Calculated properties

crystal & space group & method & remark & result \\
\hline
AlRh6Ti5 & Immm & r²SCAN & the magnetic order is undecided & largest atom-resolved magnetic moment 0.61 Bohr magnetons; magnetisation μ_0M 0.00 T; spin polarization ratio at the Fermi energy (absolute value) 0.00 %; magnetic energy difference ΔE = E_other − E_FM (lowest-energy other order) -4 meV per magnetic atom \\
TaSn15Te16 & R3m & r2SCANh & - & largest atom-resolved magnetic moment 1.66 Bohr magnetons; magnetisation μ_0M 0.03 T \\
Al4Co3 & R-3m & r²SCAN & the magnetic order is undecided & largest atom-resolved magnetic moment 0.42 Bohr magnetons; magnetisation μ_0M 0.14 T; spin polarization ratio at the Fermi energy (absolute value) 51 %; magnetic energy difference ΔE = E_other − E_FM (lowest-energy other order) -1 meV per magnetic atom \\
IrZnB4C16N16 & C2/m & r2SCAN+rVV10 & the magnetic order is undecided & largest atom-resolved magnetic moment 0.50 Bohr magnetons; magnetisation μ_0M 0.02 T; magnetic energy difference ΔE = E_other − E_FM (lowest-energy other order) 0.0 meV per magnetic atom \\
AgNi16Mn15 & Fm-3m & r²SCAN & - & largest atom-resolved magnetic moment 3.79 Bohr magnetons; magnetisation μ_0M 2.11 T; spin polarization ratio at the Fermi energy (absolute value) 25 %; magnetic energy difference ΔE = E_other − E_FM (lowest-energy other order) 26 meV per magnetic atom \\
Nb2O2F3 & C2/c & r²SCAN & the magnetic order is undecided & largest atom-resolved magnetic moment 0.21 Bohr magnetons; magnetisation μ_0M 0.00 T; magnetic energy difference ΔE = E_other − E_FM (lowest-energy other order) -1 meV per magnetic atom \\
Fe2Ba2O7 & R3m & r²SCAN & the magnetic order is undecided & largest atom-resolved magnetic moment 2.51 Bohr magnetons; magnetisation μ_0M 0.00 T; spin polarization ratio at the Fermi energy (absolute value) 0.00 % \\
Ti7ScLa24O48 & Cm & r2SCAN+U & the magnetic order is undecided & largest atom-resolved magnetic moment 0.62 Bohr magnetons; magnetisation μ_0M 0.06 T; magnetic energy difference ΔE = E_other − E_FM (lowest-energy other order) 0.0 meV per magnetic atom \\